First-principles data

Calculations on the (001) TiTaSb surface [I4/mmm] with PET-MAD, on structures that it relaxed and DFT didn't (remark: on (001), C next to Sb, Ta and Ti, O to Ti) yield an energy barrier for dissociating gaseous CO on the surface from a machine learning force field (MLFF), with structures optimised by the same model of 1.90 eV, a dissociation barrier of adsorbed CO (MLIP, on MLIP-relaxed structures) of 3.19 eV, a transition-state energy for CO dissociation (MLIP energies and geometries) of 1.90 eV and a co-adsorption energy of neighbouring CO fragments from a machine-learning interatomic potential at its own optimised geometries of 0.38 eV.